Within r2SCAN+rVV10, the ligand transfer O* + Hacac → O-H* + acac*, which hands acac to a top Zr atom (originally bonded to 6 O) on clean (-111) facet of m-ZrO2 (cell area 1.33 nm²) is found to have a zero-point correction to the adsorption energy before reaction of 0.01 eV and a zero-point correction to the reaction energy (from the separated reactants to the product) of 0.00 eV. The etch step HCl(g) → Cl (on 2 Ru) + H (on 2 Ru) (HCl breaking its H-Cl bond) on clean RuAl(110) surface (cell area 1.00 nm²) was studied in r2SCAN+rVV10 (remark: r2SCAN+rVV10's magnetism here may be an artefact), where its zero-point correction to the adsorption energy before reaction equals 0.04 eV. Within r2SCAN+rVV10, the reaction SiH2Cl2(g) → SiH2Cl* + Cl* (dissociative adsorption; the two halves go to facing atoms of two dimer rows) at whichever two nearby dimer atoms give the lowest path (bare Ge and bare Ge) on clean Si(001)-(2×1) with its surface layer replaced by Ge (surface supercell of 2.36 nm²) is found to have a zero-point correction to the adsorption energy before reaction of 0.01 eV and a zero-point correction to the reaction energy (from the separated reactants to the product) of 0.01 eV. Within r2SCAN+rVV10, the reaction O-AlMe(OiPr)* + O3 → O-AlMe(OCMe2-OOOH)* (oxidant's insertion; following O-H* + AlMe2(OiPr) → O-AlMe(OiPr)* + CH4; the grafted Al is bonded to one O and one OH of the surface) on α-cristobalite SiO2(101) with 4.9 single silanols per nm² (1.63 nm² cell) is found to have a zero-point correction to the adsorption energy before reaction of 0.03 eV. Within r2SCAN+rVV10, the reaction O-H* + HfCl4 → O-HfCl3* + HCl (first ligand exchange) on hydroxylated bixbyite Y2O3(111), with 3.1 bridging OH per nm² (1.94 nm² cell) is found to have a zero-point correction to the adsorption energy before reaction of 0.05 eV. The reaction Ta(NMe2)5 → Ta(NMe2)4* + NMe2* (dissociative adsorption) on unpassivated Ir(111) surface (surface supercell of 1.02 nm²) was studied in r2SCAN+rVV10, where its zero-point correction to the adsorption energy before reaction equals -0.01 eV and its zero-point correction to the reaction energy (from the separated reactants to the product) equals -0.04 eV. Within r2SCAN+rVV10, the reaction O-H* + Ru(EtCp)(dmpd) → O-Ru(EtCp)* + Hdmpd (first ligand exchange; dmpd = 2,4-dimethylpentadienyl) on hydroxylated monoclinic HfO2(-111), with 2.3 terminal OH and 2.3 bridging OH per nm² (1.31 nm² cell) is found to have a zero-point correction to the adsorption energy before reaction of 0.00 eV and a zero-point correction to the reaction energy (from the separated reactants to the separated products) of -0.02 eV. Within r2SCAN+rVV10, the reaction CH4(g) + H* → CH3* + H2(g) (exchange with a surface group; the two bonds swap partners) at a surface C atom at a step's edge on H-covered 4H-SiC(0001) with bilayer steps (2.62 nm² cell) is found to have a zero-point correction to the adsorption energy before reaction of 0.03 eV and a zero-point correction to the reaction energy (from the separated reactants to the separated products) of -0.18 eV. Within r2SCAN+rVV10, the reaction PH3(g) + Cl* → PH2* + HCl(g) (exchange with a surface group; the two bonds swap partners) at a surface Si atom that is rebonded to a step on chlorine-covered silicon (001)-2×1 surface containing rebonded SB steps (surface supercell of 4.73 nm²) is found to have a zero-point correction to the adsorption energy before reaction of 0.06 eV and a zero-point correction to the reaction energy (from the separated reactants to the separated products) of -0.01 eV. The etch step (*N)3Si(NH2) + HF(g) → (*N)3SiF + NH3(g) (HF replacing NH2) on (10-10) surface of β-Si3N4 terminated by NH2 (4.5 nm⁻²) and NH (4.5 nm⁻²) (in-plane cell area of 1.32 nm²) was studied in r2SCAN+rVV10, where its zero-point correction to the adsorption energy before reaction equals 0.06 eV and its zero-point correction to the reaction energy (from the separated reactants to the separated products) equals 0.03 eV. Within r2SCAN+rVV10, the etch step SF4(g) → F (on 1 Ti) + SF3 (on 1 O) (SF4 breaking its S-F bond) on clean anatase TiO2(101) surface (in-plane cell area of 1.16 nm²) is found to have a zero-point correction to the adsorption energy before reaction of 0.02 eV and a zero-point correction to the reaction energy (from the separated reactants to the product) of 0.01 eV. Within r2SCAN+rVV10, the reaction In(CH3)3(g) → In(CH3)2* + CH3* (dissociative adsorption; In(CH3)2 goes to the N atom and CH3 to the In atom) at two bonded surface atoms (bare In and bare N) on clean InN (10-10) (surface supercell of 1.61 nm²) is found to have a zero-point correction to the adsorption energy before reaction of 0.03 eV and a zero-point correction to the reaction energy (from the separated reactants to the product) of 0.06 eV. Within r2SCAN+rVV10, the reaction N-H* + MoO2Cl2 → N-MoO2Cl* + HCl (first ligand exchange) on TiN(111), with a full layer of NH in the places of the next N (0.93 nm² cell) (remark: the path was followed in a higher electronic state) is found to have a zero-point correction to the adsorption energy before reaction of -0.01 eV. The etch step *GaBr + *O + HBr(g) → *GaBr-Br + *O-H (HBr splitting its H-Br bond; once the site has reacted with 1 HBr) on clean a-InGaZnO4 surface (at a site with one Ga that starts bonded to O at 1.83, O at 1.86, O at 1.87 and Br at 2.28 Å, 1.16 nm² cell) was studied in r2SCAN+rVV10 (remark: one patch of a glass that a learned potential made), where its zero-point correction to the adsorption energy before reaction equals 0.03 eV. Within r2SCAN+rVV10, the etch step HCl(g) → Cl (held as an anion, near the surface but with no covalent bond to it) + H (on 1 OH) (HCl splitting its H-Cl bond, starting over Al and O) on a-Al2O3, surface OH number density = 7.2 per nm² (cell area 1.11 nm²) (remark: one patch of a glass that a learned potential made; the surface is metastable, as it has a lower form) is found to have a zero-point correction to the adsorption energy before reaction of 0.06 eV and a zero-point correction to the reaction energy (from the separated reactants to the product) of 0.14 eV. Within r2SCAN+rVV10, the reaction GeH2(g) + H* → GeH3* (insertion in a surface bond) at a surface Ge atom on hydrogen-covered germanium (001) 2×1 surface (surface supercell of 2.56 nm²) is found to have a zero-point correction to the adsorption energy before reaction of 0.08 eV and a zero-point correction to the reaction energy (from the separated reactants to the product) of 0.14 eV. The ligand transfer F* + HCl → Cl* + HF, which hands Cl to a top Mg atom (originally bonded to 5 F) on MgF2 (110) (cell area 1.58 nm²) was studied in r2SCAN+rVV10, where its zero-point correction to the adsorption energy before reaction equals 0.05 eV. The ligand transfer Cl* + CF3COOH → CF3COO* + HCl, which hands CF3COO to a top Cu atom (originally bonded to 3 Cl) on CuCl (110) (cell area 1.60 nm²) was studied in r2SCAN+rVV10 (remark: the whole slab distorted, so it may not be the real surface), where its zero-point correction to the adsorption energy before reaction equals 0.01 eV. The reaction Hf(NMe2)4 → Hf(NMe2)3* + NMe2* (dissociative adsorption) on MgO(100) clean surface (surface supercell of 1.41 nm²) was studied in r2SCAN+rVV10, where its zero-point correction to the adsorption energy before reaction equals -0.03 eV. Within r2SCAN+rVV10, the reaction BH3(g) + H* → BH2* + H2(g) (exchange with a surface group; the two bonds swap partners) at a surface Si atom on Si(001)-2x1:H containing one P atom in the subsurface position right below the reaction site (surface supercell of 2.36 nm²) is found to have a zero-point correction to the adsorption energy before reaction of 0.13 eV and a zero-point correction to the reaction energy (from the separated reactants to the separated products) of -0.13 eV. Within r2SCAN+rVV10, the reaction Hf(NMe2)4 → Hf(NMe2)3* + NMe2* (dissociative adsorption) on GaN(10-10) clean surface (surface supercell of 0.99 nm²) is found to have a zero-point correction to the adsorption energy before reaction of 0.00 eV. The reaction N-AlMe(OiPr)* + NH2 → N-Al(OiPr)(CH2)* + NH3 (hydrogen abstraction by a radical; following N-H* + AlMe2(OiPr) → N-AlMe(OiPr)* + CH4; the grafted Al is bonded to one N and one NH2 of the surface) on AlN(10-10) passivated with one NH2 group per top-layer Al and one H atom per top-layer N (simulation cell of area 0.93 nm²) was studied in r2SCAN+rVV10 (remark: no other adsorption site was searched), where its zero-point correction to the adsorption energy before reaction equals 0.05 eV. Within r2SCAN+rVV10, the reaction MoO2Cl2 → MoO2Cl* + Cl* (dissociative adsorption) on unpassivated Cu(111) surface (surface supercell of 0.88 nm²) is found to have a zero-point correction to the adsorption energy before reaction of -0.01 eV and a zero-point correction to the reaction energy (from the separated reactants to the product) of -0.01 eV. Within r2SCAN+rVV10, the reaction O-Hf(NMe2)3* + H2O → O-Hf(NMe2)2(OH)* + HNMe2 (co-reactant's ligand exchange; following O-H* + Hf(NMe2)4 → O-Hf(NMe2)3* + HNMe2; the grafted Hf is bonded to one O and two OH of the surface) on hydroxylated hexagonal La2O3(0001), with 10.0 OH per nm² (1.20 nm² cell) is found to have a zero-point correction to the adsorption energy before reaction of 0.08 eV and a zero-point correction to the reaction energy (from the separated reactants to the separated products) of 0.08 eV. Within r2SCAN+rVV10, the ligand transfer F* + Hhfac → hfac* + HF, which hands hfac to a top Zn atom (originally bonded to 5 F) on ZnF2(110) (1.65 nm² cell) is found to have a zero-point correction to the adsorption energy before reaction of 0.01 eV. Within r2SCAN+rVV10, the etch step CCl4(g) → CCl (on 3 Ru) + 3 Cl (each on 2 Ru) (CCl4 breaking its C-Cl bond) on (10-10)-oriented ruthenium with a clean surface (cell area 0.92 nm²) (remark: r2SCAN+rVV10's magnetism here may be an artefact) is found to have a zero-point correction to the adsorption energy before reaction of -0.02 eV.